Simulation summary

AlN(0001), with three F for every four top Al atoms, surface Al atom (bonded to 3 N, and to Cl of the adsorbate; 1.9 Å below the adsorbate-free surface's top heavy atom) beside reacted SiH2Cl2 (split into ClH2Si (on Al and F) and Cl (on Al)), coverage 1.00 per nm² by PBEsol ΔSCF on r2SCAN+rVV10 geometries (remark: its lab check passed, but had no case like this; the slab has an unscreened polarization field; the slab's own field lowers the top's lines by roughly 0.55 eV against the substrate's; its calibration, in a metal, may not carry over; other products may be lower) => binding energy E_b of the aluminum 2p3/2 level with respect to the vacuum level of the surface without adsorbates (calibrated to one measured line) 80.34 eV
GeO2/Ge(110) stack, Ge dangling bond (backed by three Ge) (charge 0; spin moment 1 μB; 0.9 Å into the Ge from the interface; nearest its centre are Ge at 0.0 Å, Ge at 2.4 Å and Ge at 2.4 Å) in a stack by PBEsol on HSE06 geometries (remark: atoms' shifts narrowly missed their lab check; one small model of the interface) => Ge 2p ΔBE due to the defect (initial state, single atom, r = 0.0 Å from the defect centre) -0.06 eV, defect-induced initial-state Ge 2p binding-energy shift averaged over 2 atoms 2.4 Å from the defect center (lower-valued of 2 site types at that distance) -0.04 eV, initial-state ΔBE(Ge 2p) due to the defect (single atom, higher ΔBE of 2 site types 2.4 Å from defect center) 0.01 eV, O 1s ΔBE due to the defect (initial state, single atom, r = 3.3 Å from the defect centre) -0.03 eV, O 1s ΔBE due to the defect (initial state, single atom, r = 3.4 Å from the defect centre) -0.01 eV, O 1s ΔBE due to the defect (initial state, single atom, r = 3.5 Å from the defect centre) 0.00 eV
ZrSiO4 (I41/amd), Al on Si's site, net spin 1 μB at charge 0 and 0 μB at charge -1 by HISS (remark: the same atoms are lower as another defect; such values missed their lab check) => effective harmonic phonon energy of the q = 0 potential energy curve in the 0/-1 configuration coordinate diagram 38 meV, Franck–Condon energy E_FC in final charge state -1, from the ground-state geometry of initial charge state 0 1.57 eV, mean number of phonons emitted (Huang–Rhys factor) on relaxing in charge state -1 from the charge 0 geometry 33, effective harmonic phonon energy of the q = -1 potential energy curve in the 0/-1 configuration coordinate diagram 43 meV, 0 K emission peak width (FWHM) for capture of a CBM electron by the 0 charge state 0.65 eV
chlorine-passivated Si(111) surface with one Cl per outermost Si atom, F atom (bonded to Si of the surface; F-surface Si 1.57 Å; one of 2 alike) of reacted ClF3 (split into Cl (on Si), 2 × F (on Si) and Cl2FSi (with Cl2Si from the slab, with no bond to the surface)), coverage 0.87 per nm² by HSE06 ΔSCF on r2SCAN+rVV10 geometries (remark: not checked against measurements; other products may be lower) => F 1s CLS relative to gas-phase ClF3 (F bonded to Cl, averaged over 3 atoms) -0.51 eV
clean β-Si3N4(0001) surface, F atom (bonded to Si; the higher in binding energy of 2 such) of intact adsorbed SiF4, coverage 0.67 per nm² by r2SCAN+rVV10 (remark: the surface is metastable, as it has a lower form; partly dissociated, with a bond stretched by over 18%; at best metastable, as a reacted form is lower) => d_F-Si 1.56 Å, perpendicular height above the outermost heavy atom of the adsorbate-free substrate 2.6 Å
P diffusion along the fcc Ir Σ3[1-10](112) STGB by RPBE (remark: the same calculation in r2SCAN missed its lab check) => migration energy of the substitutional phosphorus–iridium vacancy complex along [1-10] 1.27 eV, migration energy of the substitutional phosphorus–iridium vacancy complex along [11-1] 1.46 eV, diffusion barrier of the P interstitial or interstitialcy along [1-10] 1.07 eV, diffusion barrier of the P interstitial or interstitialcy along [11-1] 3.16 eV
amorphous La2O3/amorphous HfO2 heterostructure, O atom (bonded to 4 La at 2.37 to 2.52 Å; 2.7 Å from the defect's centre; 3.1 Å into the amorphous La2O3 from the interface) at an O vacancy (charge +1; spin moment 1 μB; 3.5 Å into the amorphous La2O3 from the interface) in a stack by HSE06 ΔSCF (remark: atoms' shifts narrowly missed their lab check; one small model of the interface; the mean of any spin-split line) => O 1s CLS vs. the same atom with the defect absent 0.06 eV
baddeleyite-type HfO2, Al_Hf-Al_Hf, net spin 1 μB at charge +1 and 0 μB at charge 0 by DFT (r2SCAN) (remark: the same atoms are lower as another defect; such energies were too low in their lab check) => E_em for electron capture at q = +1 (vertical, if radiative) 3.20 eV
oxidation of the Si–Si bond in the silicon cluster model Si(SiH3)3-SiH3 by ClO⁻ in aqueous solution, 3 further explicit waters, etchant at 1 mol/L, multistep oxidation by PBE0-D3(BJ)/SMD//B3LYP-D4 (remark: this method missed its lab check; the change with temperature is unreliable; only the oxidant's O transfer was searched, and its Cl transfer may be much faster) => log₁₀(k_TST/s⁻¹) per bond (80 °C, [etchant] = 1 M) 3.9
amorphous InGaZnO_x (In/Ga/Zn molar ratio 3/1/1), Zn atom (bonded to 5 O at 1.95 to 2.22 Å), defect-free, quenched sample 7 by DFT (r2SCAN) (remark: such values missed their lab check; a learned potential made the glass; the sign means little, as η is near 1) => ⁶⁷Zn quadrupole coupling constant (C_Q) -16.9 MHz, electric-field-gradient (EFG) asymmetry η 0.92
Pd-for-Ni substitution in amorphous Ni50Ta50, mean over sites by RPBE on r2SCAN geometries (remark: not checked against measurements; a learned potential made the glass; only 2 sites gave a value; sites were chosen for an easy hop of the host's atom) => vacancy binding energy, E_b, with a neighbouring Ni vacancy (positive if attractive) 0.18 eV, jump barrier into an adjacent nickel vacancy 1.35 eV
amorphous InGaZnO_x (In/Ga/Zn molar ratio 1/4/1), O atom (bonded to 2 Ga and 1 Zn; 3.61 Å from the defect) at interstitial H (charge -1; as H on metal; nearest metals Ga at 1.6 Å, Ga at 2.1 Å, In at 3.1 Å, Ga at 3.3 Å and Ga at 3.4 Å) by HSE06 on r2SCAN geometries (remark: such values missed their lab check; a learned potential made the glass; usually not the lowest form at this charge; includes a lasting rearrangement of the glass) => ¹⁷O QCC (C_Q) 5.82 MHz
short-circuited metal-insulator-metal stack (metal: W(110), insulator: wurtzite Al0.67Sc0.33N(0001)), 8 cation planes thick, ordered alloy with zigzag chains of the rarer cation, bcc W strained to fit the film, abrupt single-domain model, with 1 N added for each outermost cation at its top interface, polarized away from the top interface by TASK on r2SCAN+rVV10 geometries (remark: the same calculation in HSE06 missed its lab check; an electrode reconstructed) => electron barrier height for polarization directed away from the interface 2.97 eV, Φ_n (P pointing toward the interface) 1.72 eV, E_F − E_V at the interface that the polarisation points away from 0.68 eV, hole Schottky barrier height with polarization pointing toward the interface 1.93 eV
HfO2:Pr (Pca2₁, 6.25% cation-site substitution, 1.56% of O sites vacant for charge balance), stress-free, one quasi-random Hf30Pr2O63 cell, uniform polarization reversal through the tetragonal structure by DFT (LDA) (remark: not checked against measurements; the tetragonal structure is distorted) => polarization switching barrier 52.0 meV per formula unit, energy of the switched state relative to the initial state, with the dopant sites unchanged 35.8 meV per formula unit, half the switched polarization along c 50.8 μC/cm²
a-Ga-Zn-O (cation ratio Ga:Zn = 5:1), O atom (bonded to 3 Ga; 2.71 Å from the defect) at interstitial H (charge -1; as H on metal; nearest metals Ga at 1.6 Å, Ga at 2.7 Å, Ga at 3.2 Å, Ga at 3.2 Å and Zn at 3.4 Å) by LAK on r2SCAN geometries (remark: such values missed their lab check; a learned potential made the glass; usually not the lowest form at this charge; includes a lasting rearrangement of the glass) => ¹⁷O QCC (C_Q) 4.99 MHz
transition state of the gas-phase abstraction Co(EtCp)2 + H → Co(cyclo[C(CH2CH2)CHCHCHCH])(EtCp) + H2, triplet path by ωB97X-D3(BJ) => imaginary frequency magnitude 1357 cm⁻¹, total Hirshfeld charge of the reactant 1 fragment 0.04 e, total spin population on the atoms of the first reactant 1.61
HfSiO4 on Si(001), O atom (bonded to 2 Si at 1.60 to 1.68 Å with an angle of 137°; 1.6 Å from the defect's centre; 0.2 Å into the Si from the interface) at a Si dangling bond (backed by two Si and one O) (charge +1; 1.1 Å into the Si from the interface) in a stack by r2SCAN ΔSCF on HSE06 geometries (remark: atoms' shifts narrowly missed their lab check; one small model of the interface) => O 1s CLS vs. the same atom with the defect absent 0.35 eV
Cr replacing one W atom in an isolated Janus WSSe monolayer of 2H type by r2SCAN+rVV10 (remark: such values missed their lab check) => (+/0) level relative to the valence band maximum -0.28 eV, (+/0) level's depth below the conduction band minimum 2.13 eV, charge-state transition energy E(+1/0) on the absolute vacuum scale -5.94 eV, (0/-) level relative to the valence band maximum 1.60 eV, (0/-) level's depth below the conduction band minimum 0.25 eV, charge-state transition energy E(0/-1) on the absolute vacuum scale -4.06 eV
adsorbed SiHI2 on the mixed Ru/Si-terminated (110) surface of CsCl-type RuSi with a precoverage of 12.3 F atoms per nm², 0.97 nm² cell by rev-vdW-DF2 (remark: the surface itself rearranges; the layer rearranges into a lower form than its reference; the layer has a lower arrangement that the search missed; may include a further rebuilding of the surface) => silicon–hydrogen bond length in the adsorbate 1.66 Å
gas-phase ligand-exchange reaction MoO2Br2 + SiCl(CH3)3 → MoO2BrCl + SiBr(CH3)3 by ωB97M-V//ωB97X-D3(BJ) (remark: not checked against measurements) => activation enthalpy at 298 K relative to the separated reactants on the singlet surface 101.5 kJ mol⁻¹
amorphous In-Ga-Zn oxide (In:Ga:Zn = 2:1:1), O atom (bonded to 2 In and 1 Ga; 3.79 Å from the defect) at interstitial H (charge -1; as a hydroxyl; nearest metals Zn at 2.4 Å, Zn at 2.4 Å, Ga at 2.8 Å, In at 2.9 Å and Ga at 3.0 Å) by DFT (r2SCAN) (remark: not checked against measurements; a learned potential made the glass; it may ionize in a larger cell; metals trap two of the electrons, and in HSE06 such forms are almost never as stable as charge +1; without the cell's charged background, about 0.2 eV higher per unit of positive charge; with the core hole its sign may differ) => initial-state O 1s binding energy relative to the average for oxygen in the defect-free film -0.43 eV, defect-induced initial-state shift in the O 1s binding energy of the same atom -0.14 eV
the aqueous cleavage of the Al-P bond of Al(OH)2(H2O)-PH2 (a cluster model of AlP) by water, 3 further explicit waters, in pure water, an alternative to the lowest path found, hydrolysis by DLPNO-CCSD(T)/CBS//B3LYP-D4 plus ωB97M-V/SMD solvation (remark: this method missed its lab check; the metal has fewer neighbors than in many solids, so may react far more easily than its film; the metal may hold too few waters; ωB97M-V's barriers on metals are below measured ones) => ΔG‡ at 25 °C (maximum rise in G from the reactants or any prior minimum) 51.3 kJ mol⁻¹
(0001)-oriented 4H-SiC surface bearing one H per top Si atom, recoil ejection of C from the surface, kick 25° from the outward normal at a random open azimuth to the C atom, which has 4 C-Si bonds to the surface and lies 2.10 Å below the highest atom, 0.98 nm² cell at 0 K by RPBE on r2SCAN geometries (remark: not checked against measurements) => energy cost of removing a neutral carbon atom with all atomic positions fixed 12.40 eV
In at the Σ17 (530)[001] symmetrical tilt grain boundary in body-centred cubic Mo, substituting for Mo 0.5 Å from the boundary plane, one solute atom per 0.87 nm² by DFT (r2SCAN) (remark: this method missed its lab check) => segregation energy relative to a substitutional site in bulk Mo (negative = favorable segregation) -0.32 eV
dissociation of adsorbed HCHO into CH2* and O* on Ru(0001) bearing 2.9 trimethylenemethane per nm², 1.02 nm² cell, tmm: trimethylenemethane by rev-vdW-DF2 (remark: this method missed its lab check on clean surfaces' barriers) => forward activation barrier from the adsorbed reactant 1.09 eV, E_a of the reverse step, with the products adsorbed apart as the reference 2.00 eV, change in apparent activation energy relative to the clean surface, both measured from the gas phase 0.56 eV
Al2SeTe2 quintuple layer of α-In2Se3 type (Te-Al-Te-Al-Se from the top), the polar form is the one with its fourfold metal below, uniform polarization reversal at fixed lattice by DFT (r2SCAN) (remark: not checked against measurements) => E_b (polar → reversed) 173.40 meV per 5-atom cell, energy barrier for back-switching from the reversed polarization 95.40 meV per 5-atom cell
TaAl3 (I4/mmm), D022 structure, in compression along [001], other stresses relaxed by DFT (PBEsol) (remark: not checked against measurements) => theoretical compressive strength at the first true-stress peak 33.3 GPa, engineering compressive strain at the ideal compressive strength 13.2 %
amorphous InGaZnO_x (In/Ga/Zn molar ratio 2/1/3), O atom (bonded to 1 In, 1 Ga and 2 Zn; 3.15 Å from the defect) at an O vacancy (charge +2; the missing O was bonded to 3 In and 1 Zn; nearest metals In at 2.2 Å, Zn at 2.4 Å, In at 2.4 Å, In at 2.5 Å and Zn at 2.8 Å) by LAK on r2SCAN geometries (remark: such values missed their lab check; a learned potential made the glass) => ¹⁷O QCC (C_Q) 2.91 MHz
wurtzite GaN (P63mc), In on Ga's site next to Zn on Ga's site, net spin 1 μB at charge 0 and 0 μB at charge -1 by hybrid DFT (HSE06) => (0/-) level relative to the valence band maximum 0.39 eV, (0/-) level's depth below the conduction band minimum 2.83 eV
amorphous InGaZnO_x (In/Ga/Zn molar ratio 3/2/1), O atom (bonded to 1 In, 1 Ga and 1 Zn; 2.88 Å from the defect) at interstitial H (charge -1; as H on metal; nearest metals In at 1.8 Å, In at 2.2 Å, Zn at 2.8 Å, In at 3.2 Å and Ga at 3.4 Å) by LAK on r2SCAN geometries (remark: such values missed their lab check; a learned potential made the glass; usually not the lowest form at this charge) => ¹⁷O QCC (C_Q) 3.50 MHz
ordered In0.25Al0.75P (P-43m), Bi_P, an ordered alloy by DFT (r2SCAN) => no. of unpaired electrons for defect charge +1 1, no. of unpaired electrons for defect charge 0 0.0, Bi site-projected magnetic moment inside the PAW augmentation sphere, defect charge +1 0.34 μB
Ti2CN (I4_1/amd), V_N–F complex, F next to 6 Ti, including the vacancy's formation, F taken from HF with release of H2, removed N referred to the pure element by RPBE on rescaled r2SCAN geometries (remark: not checked against measurements) => E_sol (no ZPE) 1.44 eV, solution energy including r2SCAN zero-point energy 1.38 eV